## BH-covered Rh(211), supercell area of 1.07 nm²
RPBE//rev-vdW-DF2 results
remark: the surface itself rearranges
mean formation energy per adsorbate (23.4 per nm², against BH3(g) and H2(g)): -1.17 eV

## O adatom overlayer on Al/Ni-terminated NiAl(110), supercell area of 0.94 nm²
r²SCAN+rVV10//rev-vdW-DF2 results
remark: not checked against measurements; lies above a mixture of thinner and denser layers in rev-vdW-DF2
mean formation energy per adsorbate (6.4 per nm², against O2(g)): -3.64 eV

## CH adlayer on Si-terminated TiSi2 (C54) (111), supercell area of 1.36 nm²
optB88-vdW//rev-vdW-DF2 results
remark: not checked against measurements; lies above a mixture of thinner and denser layers in rev-vdW-DF2
mean formation energy per adsorbate (6.6 per nm², against CH4(g) and H2(g)): 1.26 eV

## CH3C-covered W(110), supercell area of 1.14 nm²
optB88-vdW//rev-vdW-DF2 results
mean formation energy per adsorbate (10.5 per nm², against CH4(g) and H2(g)): 1.23 eV

## CH2CHCH2-covered Ir(111), supercell area of 1.03 nm²
rev-vdW-DF2 results
mean formation energy per adsorbate (1.0 per nm², against CH4(g) and H2(g)): 1.60 eV
mean formation energy per adsorbate (1.9 per nm², against CH4(g) and H2(g)): 1.67 eV
mean formation energy per adsorbate (2.9 per nm², against CH4(g) and H2(g)): 1.75 eV
mean formation energy per adsorbate (3.9 per nm², against CH4(g) and H2(g)): 1.82 eV
mean formation energy per adsorbate (4.8 per nm², against CH4(g) and H2(g)): 2.20 eV
mean formation energy per adsorbate (6.8 per nm², against CH4(g) and H2(g)): 2.98 eV

## an adlayer of atomic O on Si-terminated NbSi2(10-12), 1.53 nm² cell
r²SCAN+rVV10//rev-vdW-DF2 results
remark: not checked against measurements; the surface itself rearranges
mean formation energy per adsorbate (2.0 per nm², against O2(g)): -3.92 eV
mean formation energy per adsorbate (5.9 per nm², against O2(g)): -3.91 eV
mean formation energy per adsorbate (7.8 per nm², against O2(g)): -3.90 eV
mean formation energy per adsorbate (11.7 per nm², against O2(g)): -3.91 eV
mean formation energy per adsorbate (13.7 per nm², against O2(g)): -3.91 eV
mean formation energy per adsorbate (15.6 per nm², against O2(g)): -3.89 eV

## layer of H adatoms on the Si-terminated (111) surface of CoSi2, supercell area of 1.12 nm²
rev-vdW-DF2 results
remark: not checked against measurements
mean formation energy per adsorbate (21.5 per nm², against H2(g)): -0.09 eV
mean formation energy per adsorbate (23.3 per nm², against H2(g)): -0.03 eV

## adsorbed OH on the Al/Co-terminated (110) surface of CoAl, supercell area of 0.91 nm²
RPBE//rev-vdW-DF2 results
remark: not checked against measurements; the surface itself rearranges; may include the slab's own magnetism; the program warned about an electronic state
mean formation energy per adsorbate (13.2 per nm², against H2O(g) and H2(g)): -0.37 eV

## adlayer of dmap on Si-terminated NiSi2(111), 1.54 nm² cell, dmap: 1-dimethylamino-2-propoxide
RPBE//rev-vdW-DF2 results
remark: not checked against measurements
mean formation energy per adsorbate (4.6 per nm², against CH4(g), H2O(g), NH3(g) and H2(g)): 6.39 eV

## NH2-covered N-terminated ε-TaN(10-11) surface, supercell area of 1.12 nm²
rev-vdW-DF2 results
remark: not checked against measurements
mean formation energy per adsorbate (0.9 per nm², against NH3(g) and H2(g)): -1.95 eV
mean formation energy per adsorbate (3.6 per nm², against NH3(g) and H2(g)): -1.90 eV
mean formation energy per adsorbate (7.1 per nm², against NH3(g) and H2(g)): -1.48 eV
mean formation energy per adsorbate (8.9 per nm², against NH3(g) and H2(g)): -1.24 eV
mean formation energy per adsorbate (9.8 per nm², against NH3(g) and H2(g)): -1.09 eV
mean formation energy per adsorbate (10.7 per nm², against NH3(g) and H2(g)): -0.94 eV

## atomic Br adlayer on Mo(111), supercell area of 1.2 nm²
rev-vdW-DF2 results
remark: the surface itself rearranges
mean formation energy per adsorbate (12.5 per nm², against Br2(g)): -1.73 eV

## adlayer of RuCp on Ru(10-11), supercell area of 0.93 nm²
r²SCAN+rVV10//rev-vdW-DF2 results
remark: not checked against measurements
mean formation energy per adsorbate (1.1 per nm², against Ru(s), CH4(g) and H2(g)): 4.79 eV
mean formation energy per adsorbate (2.2 per nm², against Ru(s), CH4(g) and H2(g)): 4.86 eV
mean formation energy per adsorbate (3.2 per nm², against Ru(s), CH4(g) and H2(g)): 4.93 eV
mean formation energy per adsorbate (4.3 per nm², against Ru(s), CH4(g) and H2(g)): 5.50 eV

## an adlayer of atomic N on Co/Si-terminated CoSi(100), 1.17 nm² cell
rev-vdW-DF2 results
remark: not checked against measurements; lies above a mixture of thinner and denser layers in rev-vdW-DF2
mean formation energy per adsorbate (5.1 per nm², against N2(g)): 0.11 eV

## atomic carbon on the Si-terminated (011) face of IrSi (axes b < a < c), supercell area of 1.57 nm²
RPBE//rev-vdW-DF2 results
remark: not checked against measurements; the surface itself rearranges; at best metastable in rev-vdW-DF2
mean formation energy per adsorbate (10.2 per nm², against CH4(g) and H2(g)): 3.22 eV
mean formation energy per adsorbate (10.8 per nm², against CH4(g) and H2(g)): 3.23 eV
mean formation energy per adsorbate (11.4 per nm², against CH4(g) and H2(g)): 3.29 eV

## atomic F adlayer on Pt(111), supercell area of 1.29 nm²
rev-vdW-DF2 results
remark: at best metastable in rev-vdW-DF2; may be far too high, as forms that rebuild the surface were set aside
mean formation energy per adsorbate (19.4 per nm², against F2(g)): -1.13 eV

## (001) facet of θ-CuAl2, Al-terminated, with adsorbed NH2, supercell area of 1.46 nm²
rev-vdW-DF2 results
remark: not checked against measurements; the surface itself rearranges; may be far too high, as forms that rebuild the surface were set aside
mean formation energy per adsorbate (13.0 per nm², against NH3(g) and H2(g)): -0.73 eV

## adlayer of HfCp on Hf/N-terminated HfN(100), supercell area of 1.03 nm²
optB88-vdW//rev-vdW-DF2 results
remark: not checked against measurements; lies above a mixture of thinner and denser layers in rev-vdW-DF2
mean formation energy per adsorbate (1.9 per nm², against Hf(s), CH4(g) and H2(g)): 4.49 eV
mean formation energy per adsorbate (2.9 per nm², against Hf(s), CH4(g) and H2(g)): 4.17 eV

## adlayer of tmm on Al-terminated RuAl(100), 1.07 nm² cell, tmm: trimethylenemethane
r²SCAN+rVV10//rev-vdW-DF2 results
remark: not checked against measurements; a forced packing, past saturation
mean formation energy per adsorbate (4.7 per nm², against CH4(g) and H2(g)): 4.42 eV
mean formation energy per adsorbate (5.6 per nm², against CH4(g) and H2(g)): 5.12 eV

## C5H5 adsorbate layer on Al3Sc(111) terminated by both Al and Sc, supercell area of 2.03 nm²
RPBE//rev-vdW-DF2 results
remark: not checked against measurements
mean formation energy per adsorbate (0.5 per nm², against CH4(g) and H2(g)): 5.85 eV
mean formation energy per adsorbate (1.0 per nm², against CH4(g) and H2(g)): 5.90 eV
mean formation energy per adsorbate (1.5 per nm², against CH4(g) and H2(g)): 5.96 eV
mean formation energy per adsorbate (2.0 per nm², against CH4(g) and H2(g)): 6.04 eV
mean formation energy per adsorbate (2.5 per nm², against CH4(g) and H2(g)): 6.14 eV

## layer of P adatoms on the Si-terminated (10-11) surface of hexagonal MoSi2, supercell area of 1.07 nm²
rev-vdW-DF2 results
remark: not checked against measurements
mean formation energy per adsorbate (0.9 per nm², against PH3(g) and H2(g)): -1.30 eV
mean formation energy per adsorbate (3.7 per nm², against PH3(g) and H2(g)): -1.12 eV
mean formation energy per adsorbate (5.6 per nm², against PH3(g) and H2(g)): -0.98 eV

## O adatom overlayer on Al/Rh-terminated RhAl(110), supercell area of 1.01 nm²
optB88-vdW//rev-vdW-DF2 results
remark: not checked against measurements; the surface itself rearranges; at best metastable in rev-vdW-DF2; lies above a mixture of thinner and denser layers in rev-vdW-DF2; may be far too high, as forms that rebuild the surface were set aside
mean formation energy per adsorbate (13.8 per nm², against O2(g)): -2.73 eV

## an adlayer of atomic Al on Co(0001), 0.85 nm² cell
optB88-vdW//rev-vdW-DF2 results
remark: not checked against measurements
mean formation energy per adsorbate (1.2 per nm², against Al(s)): -0.41 eV
mean formation energy per adsorbate (9.4 per nm², against Al(s)): -0.79 eV
mean formation energy per adsorbate (11.8 per nm², against Al(s)): -0.75 eV
mean formation energy per adsorbate (14.1 per nm², against Al(s)): -0.74 eV
mean formation energy per adsorbate (15.3 per nm², against Al(s)): -0.69 eV
mean formation energy per adsorbate (18.8 per nm², against Al(s)): -0.32 eV

## CHC adlayer on the Al-terminated γ-TiAl(110) surface, supercell area of 1.37 nm²
optB88-vdW//rev-vdW-DF2 results
remark: not checked against measurements
mean formation energy per adsorbate (0.7 per nm², against CH4(g) and H2(g)): 2.04 eV
mean formation energy per adsorbate (2.9 per nm², against CH4(g) and H2(g)): 2.05 eV
mean formation energy per adsorbate (4.4 per nm², against CH4(g) and H2(g)): 2.24 eV
mean formation energy per adsorbate (5.8 per nm², against CH4(g) and H2(g)): 2.40 eV
mean formation energy per adsorbate (7.3 per nm², against CH4(g) and H2(g)): 2.62 eV

## overlayer of NH on the Mo/N-terminated (001) surface of β-Mo2N, supercell area of 1.08 nm²
r²SCAN+rVV10//rev-vdW-DF2 results
remark: not checked against measurements; at best metastable in rev-vdW-DF2
mean formation energy per adsorbate (14.8 per nm², against NH3(g) and H2(g)): 0.38 eV

## layer of Cl adatoms on the Al-terminated (110) surface of Al3Ta, supercell area of 1.4 nm²
r²SCAN+rVV10//rev-vdW-DF2 results
remark: not checked against measurements; lies above a mixture of thinner and denser layers in rev-vdW-DF2
mean formation energy per adsorbate (5.7 per nm², against Cl2(g)): -2.38 eV

## adlayer of TiCp on Al-terminated Al3Ti(110), supercell area of 1.87 nm²
optB88-vdW//rev-vdW-DF2 results
remark: not checked against measurements
mean formation energy per adsorbate (0.5 per nm², against Ti(s), CH4(g) and H2(g)): 3.90 eV
mean formation energy per adsorbate (1.1 per nm², against Ti(s), CH4(g) and H2(g)): 3.87 eV
mean formation energy per adsorbate (2.1 per nm², against Ti(s), CH4(g) and H2(g)): 3.87 eV
mean formation energy per adsorbate (2.7 per nm², against Ti(s), CH4(g) and H2(g)): 3.95 eV
mean formation energy per adsorbate (3.2 per nm², against Ti(s), CH4(g) and H2(g)): 4.01 eV

## an adlayer of atomic O on Si-terminated MnP-type RhSi(011) (axes b < a < c), 1.58 nm² cell
r²SCAN+rVV10//rev-vdW-DF2 results
remark: not checked against measurements; the surface itself rearranges; may be far too high, as forms that rebuild the surface were set aside
mean formation energy per adsorbate (8.8 per nm², against O2(g)): -2.71 eV
mean formation energy per adsorbate (10.1 per nm², against O2(g)): -2.67 eV
mean formation energy per adsorbate (13.9 per nm², against O2(g)): -2.64 eV

## self-adsorbed atomic Cu on Cu(111), supercell area of 0.9 nm²
r²SCAN+rVV10//rev-vdW-DF2 results
remark: not checked against measurements; lies above a mixture of thinner and denser layers in rev-vdW-DF2
mean formation energy per adsorbate (4.4 per nm², against Cu(s)): 0.59 eV
mean formation energy per adsorbate (6.7 per nm², against Cu(s)): 0.48 eV
mean formation energy per adsorbate (8.9 per nm², against Cu(s)): 0.35 eV
mean formation energy per adsorbate (11.1 per nm², against Cu(s)): 0.28 eV
mean formation energy per adsorbate (13.3 per nm², against Cu(s)): 0.18 eV
mean formation energy per adsorbate (15.5 per nm², against Cu(s)): 0.11 eV

## an adlayer of atomic Si on Si-terminated HfSi(210) (axes b < c < a), 1.07 nm² cell
optB88-vdW//rev-vdW-DF2 results
remark: not checked against measurements
mean formation energy per adsorbate (0.9 per nm², against SiH4(g) and H2(g)): 0.05 eV
mean formation energy per adsorbate (15.0 per nm², against SiH4(g) and H2(g)): -0.18 eV
mean formation energy per adsorbate (16.8 per nm², against SiH4(g) and H2(g)): -0.05 eV
mean formation energy per adsorbate (18.7 per nm², against SiH4(g) and H2(g)): 0.09 eV

## adsorbed N(CH3)2 layer on Sc/Si-terminated ScSi(010) (lattice constants c < a < b), supercell area of 1.16 nm²
RPBE//rev-vdW-DF2 results
remark: not checked against measurements; the surface itself rearranges; a forced packing, past saturation; the program warned about an electronic state
mean formation energy per adsorbate (6.9 per nm², against CH4(g), NH3(g) and H2(g)): 3.12 eV

## Si-terminated ZrSi2(021) surface with an adsorbed layer of atomic zirconium (lattice constants c < a < b), supercell area of 0.92 nm²
rev-vdW-DF2 results
remark: not checked against measurements; lies above a mixture of thinner and denser layers in rev-vdW-DF2
mean formation energy per adsorbate (3.3 per nm², against Zr(s)): -0.15 eV
mean formation energy per adsorbate (5.5 per nm², against Zr(s)): -0.07 eV
mean formation energy per adsorbate (6.6 per nm², against Zr(s)): -0.11 eV
mean formation energy per adsorbate (8.7 per nm², against Zr(s)): -0.19 eV
mean formation energy per adsorbate (10.9 per nm², against Zr(s)): -0.14 eV

## an adlayer of CH2CHCH2 on Ni/Si-terminated NiSi(010) (axes b < a < c), 1.16 nm² cell
r²SCAN+rVV10//rev-vdW-DF2 results
remark: not checked against measurements; the surface itself rearranges
mean formation energy per adsorbate (1.7 per nm², against CH4(g) and H2(g)): 1.62 eV